r2SCAN run on Y2Ru12Si7 (space group P-6, hexagonal) finished: mean Bader basin volume (Y) = 14.3 Å³, mean Bader basin volume (Ru) = 16.8 Å³, mean Bader basin volume (Si) = 11.2 Å³
r2SCAN run on LaVNiP2 (space group I-4m2) finished: mean Bader basin volume (La) = 21.8 Å³, mean Bader basin volume (V) = 10.4 Å³, mean Bader basin volume (Ni) = 12.8 Å³, mean Bader basin volume (P) = 21.0 Å³
r²SCAN+rVV10 run on Rb2CdSiS4 (space group Fddd) finished: mean Bader basin volume (Rb) = 30.8 Å³, mean Bader basin volume (Cd) = 20.4 Å³, mean Bader basin volume (Si) = 5.8 Å³, mean Bader basin volume (S) = 36.3 Å³
r2SCAN run on Nd2HgO4 (space group C2/m, monoclinic) finished: mean Bader basin volume (Nd) = 16.7 Å³, mean Bader basin volume (Hg) = 24.5 Å³, mean Bader basin volume (O) = 14.8 Å³